Crystal, Symmetry, Case, Functional, Remark, Result
Ga6Te3Se2S, -, "isolated sheet, biaxially strained in plane by +3%", LDA, doubtful, valence band maximum below the vacuum level 5.70 eV
orthorhombic ordered Ta0.5Nb0.5N, Pmma, -, r2SCAN+SOC, -, volume per atom 10.6 Å³ per atom
PbSnS2, -, "isolated sheet, biaxially strained in plane by +1.5%", GLLB-SC, -, hole conductivity effective mass (directional harmonic mean) 0.590 m₀
wurtzite GaAs, P63mc, -0.75% uniaxial strain along [0001], GFN1-xTB (tight binding), -, elastic strain energy 0.425 meV/atom; stress along the uniaxial loading direction (positive for tension) -0.797 GPa
monoclinic ordered Si0.5Ge2.5N4, Pm, +1.5% (001) biaxial strain, LDA, -, maximum first-shell N–neighbour separation r_max 1.876 angstrom; strain along the (001) plane normal -1.289 %
IrNi3Ge2Si2, Pm, +3% biaxial strain in the (100) plane, r2SCAN, -, electronic density of states near the Fermi level (within about 0.2 eV) 0.308 states/eV per atom
SrHfO3, P4/mbm, -, PBEsol, -, volume per atom 13.5 Å³ per atom
trigonal SnSi5, P3m1, using the GeSi5 cell parameters, PBEsol, -, bulk elastic modulus 110 GPa